| Compound | Space group | Case | Functional | Band gap of the bands used, in HSE06 with spin-orbit coupling [eV] |
|---|---|---|---|---|
| Cu2O3 | Fdd2 | temperature: 900, bands: hse06, carriers: electrons, doping: 19 | r2SCAN's bands fitted to HSE06's (with spin-orbit coupling) | 1.52 |
| rhombohedral BaSnGeSbAs | R3m | - | r2SCAN's bands fitted to HSE06's (with spin-orbit coupling) | 0.06 |
| tetragonal magnesium mercury tin phosphide (MgHgSn₂P₄) | I-4 | - | r2SCAN's bands fitted to HSE06's (with spin-orbit coupling) | 1.33 |
| cubic Li-Lu-Sn compound LiLuSn | F-43m | temperature: 300, bands: hse06, carriers: holes, doping: 19 | r2SCAN's bands fitted to HSE06's (with spin-orbit coupling) | 1.07 |
| CuSbTe2 | P3m1 | - | r2SCAN's bands fitted to HSE06's (with spin-orbit coupling) | 0.34 |
| BaMg2Sb2 | P-3m1 | temperature: 300, bands: hse06, carriers: electrons, doping: 19 | r2SCAN's bands fitted to HSE06's (with spin-orbit coupling) | 1.15 |
| Rb2Na2Sn2Sb2BrCl | P-3m1 | - | r2SCAN's bands fitted to HSE06's (with spin-orbit coupling) | 1.47 |
| Ca3Bi2Te6 | R-3m | - | r2SCAN's bands fitted to HSE06's (with spin-orbit coupling) | 0.27 |
| CuAu3Ga2Al2Te8 | P-4 | temperature: 900, bands: hse06, carriers: holes, doping: 19 | r2SCAN's bands fitted to HSE06's (with spin-orbit coupling) | 0.76 |
| tetragonal Ag₂AuGe₅P₆ | I-42m | temperature: 900, bands: hse06, carriers: electrons, doping: 19 | r2SCAN's bands fitted to HSE06's (with spin-orbit coupling) | 0.83 |
| Li5SrMgBi3 | R3m | temperature: 600, bands: hse06, carriers: electrons, doping: 19 | r2SCAN's bands fitted to HSE06's (with spin-orbit coupling) | 0.32 |
| hexagonal beryllium telluride (BeTe) | P6₃mc | - | r2SCAN's bands fitted to HSE06's (with spin-orbit coupling) | 2.58 |
| tetragonal ruthenium tetraphosphide (RuP₄) | P4₁2₁2 | temperature: 600, bands: hse06, carriers: holes, doping: 19 | r2SCAN's bands fitted to HSE06's (with spin-orbit coupling) | 1.51 |
| Al2BiAs | I-42d | - | r2SCAN's bands fitted to HSE06's (with spin-orbit coupling) | 1.14 |
| tetragonal tritin tetraoxide (Sn₃O₄) | P4₂/mbc | temperature: 900, bands: hse06, carriers: holes, doping: 19 | r2SCAN's bands fitted to HSE06's (with spin-orbit coupling) | 2.35 |
| monoclinic BaLaThCu₃Sb₄ | Cc | temperature: 300, bands: hse06, carriers: holes, doping: 19 | r2SCAN's bands fitted to HSE06's (with spin-orbit coupling) | 0.49 |
| orthorhombic tin monotelluride (SnTe) | Pnma | temperature: 300, bands: hse06, carriers: holes, doping: 19 | r2SCAN's bands fitted to HSE06's (with spin-orbit coupling) | 0.37 |
| orthorhombic mercury zinc selenide (HgZnSe₂) | Pna2₁ | temperature: 900, bands: hse06, carriers: electrons, doping: 19 | r2SCAN's bands fitted to HSE06's (with spin-orbit coupling) | 0.93 |
| tetragonal Cu₂BeSiSe₄ | I-42m | - | r2SCAN's bands fitted to HSE06's (with spin-orbit coupling) | 1.63 |
| monoclinic Cd₂Si₂AsP₃ | C2 | - | r2SCAN's bands fitted to HSE06's (with spin-orbit coupling) | 1.90 |
| AuAlTe2 | I-42d | temperature: 600, bands: hse06, carriers: electrons, doping: 19 | r2SCAN's bands fitted to HSE06's (with spin-orbit coupling) | 1.05 |
| monoclinic silver bismuth sulfide (AgBi₅S₈) | C2/m | temperature: 600, bands: hse06, carriers: holes, doping: 19 | r2SCAN's bands fitted to HSE06's (with spin-orbit coupling) | 0.36 |
| orthorhombic sodium gold phosphide (Na₂AuP) | Cmcm | temperature: 600, bands: hse06, carriers: electrons, doping: 19 | r2SCAN's bands fitted to HSE06's (with spin-orbit coupling) | 0.67 |
| tetragonal silver mercury aluminum telluride (AgHg₂AlTe₄) | I-42m | temperature: 600, bands: hse06, carriers: holes, doping: 19 | r2SCAN's bands fitted to HSE06's (with spin-orbit coupling) | 0.73 |
| CsInSb4 | Pnma | temperature: 600, bands: hse06, carriers: electrons, doping: 19 | r2SCAN's bands fitted to HSE06's (with spin-orbit coupling) | 0.60 |
| orthorhombic cadmium zinc antimonide (CdZnSb₂) | Pca2₁ | temperature: 600, bands: hse06, carriers: electrons, doping: 19 | r2SCAN's bands fitted to HSE06's (with spin-orbit coupling) | 0.57 |
| monoclinic cesium bismuth antimonide (CsBiSb) | C2/m | temperature: 600, bands: hse06, carriers: holes, doping: 19 | r2SCAN's bands fitted to HSE06's (with spin-orbit coupling) | 0.41 |
| Ge3Ir2Te3 | R-3 | temperature: 300, bands: hse06, carriers: holes, doping: 19 | r2SCAN's bands fitted to HSE06's (with spin-orbit coupling) | 0.90 |
| orthorhombic Sc₃Hf₂Pt₂Au₃Sn₅ | Imm2 | temperature: 300, bands: hse06, carriers: holes, doping: 19 | r2SCAN's bands fitted to HSE06's (with spin-orbit coupling) | 0.53 |
| chalcopyrite silver gallium ditelluride | - | temperature: 600, bands: hse06, carriers: holes, doping: 19 | r2SCAN's bands fitted to HSE06's (with spin-orbit coupling) | 1.06 |
| tetragonal Zn₂GeTe₄ | I-4 | temperature: 600, bands: hse06, carriers: electrons, doping: 19 | r2SCAN's bands fitted to HSE06's (with spin-orbit coupling) | 0.70 |
| monoclinic SnGeSe₂ | Cm | temperature: 900, bands: hse06, carriers: holes, doping: 19 | r2SCAN's bands fitted to HSE06's (with spin-orbit coupling) | 0.45 |